crystal & symmetry & case & theory & remark & result \\
\hline
HfO2 & Pca21 & Ta on Hf's site, in its lowest form at each charge & HSE06 & the supercell may bias an open shell's anisotropy; not checked against measurements & defect level E(0/-1) − E$_{v}$, hydrostatic strain with ΔV/V₀ = -1.5% 5.229 eV; defect level E(0/-1) − E$_{v}$, hydrostatic strain with ΔV/V₀ = +1.5% 5.096 eV; (0/-1) charge transition level above the VBM at -2% biaxial strain in the (001) plane 5.254 eV; (0/-1) charge transition level above the VBM at +2% biaxial strain in the (001) plane 5.090 eV; (0/-1) charge transition level above the VBM at -1% strain under uniaxial stress along [100] 5.156 eV; (0/-1) charge transition level above the VBM at +1% strain under uniaxial stress along [100] 5.176 eV \\
elemental silicon (Si) & - & Be$_{Si}$, ground-state configuration in each charge state & HSE06 & - & defect level E(-1/-2) − E$_{v}$, hydrostatic strain with ΔV/V₀ = -1.5% 0.402 eV; defect level E(-1/-2) − E$_{v}$, hydrostatic strain with ΔV/V₀ = +1.5% 0.420 eV; defect level (-1/-2) above E$_{v}$ with -2% biaxial strain in the (001) plane, in the energetically preferred orientation 0.389 eV; defect level (-1/-2) above E$_{v}$ with +2% biaxial strain in the (001) plane, in the energetically preferred orientation 0.328 eV; (-1/-2) charge transition level above the VBM at -1% strain under uniaxial stress along [110], most favorable defect orientation 0.387 eV; (-1/-2) charge transition level above the VBM at +1% strain under uniaxial stress along [110], most favorable defect orientation 0.398 eV \\
gallium mononitride (GaN) & - & F$_{N}$-P$_{N}$ pair, ground-state configuration in each charge state & HSE06 & its two charges lie on unlike sites or axes; not checked against measurements & defect level E(+2/0) − E$_{v}$, hydrostatic strain with ΔV/V₀ = -1.5% 2.280 eV; defect level E(+2/0) − E$_{v}$, hydrostatic strain with ΔV/V₀ = +1.5% 2.298 eV; (+2/0) charge transition level above the VBM at -2% biaxial strain in the (001) plane 2.092 eV; (+2/0) charge transition level above the VBM at +2% biaxial strain in the (001) plane 2.319 eV; (+2/0) charge transition level above the VBM at -1% strain under uniaxial stress along [100], most favorable defect orientation 2.174 eV; (+2/0) charge transition level above the VBM at +1% strain under uniaxial stress along [100], most favorable defect orientation 2.252 eV \\
wurtzite AlN & P63mc & Ge on Al's site next to a vacancy of N, in its lowest form at each charge & HSE06 & its two charges lie on unlike sites or axes; not checked against measurements & defect level E(+1/0) − E$_{v}$, hydrostatic strain with ΔV/V₀ = -1.5% 3.444 eV; defect level E(+1/0) − E$_{v}$, hydrostatic strain with ΔV/V₀ = +1.5% 3.418 eV; (+1/0) charge transition level above the VBM at -2% biaxial strain in the (001) plane 3.175 eV; (+1/0) charge transition level above the VBM at +2% biaxial strain in the (001) plane 3.656 eV; (+1/0) charge transition level above the VBM at -1% strain under uniaxial stress along [100], most favorable defect orientation 3.435 eV; (+1/0) charge transition level above the VBM at +1% strain under uniaxial stress along [100], most favorable defect orientation 3.499 eV \\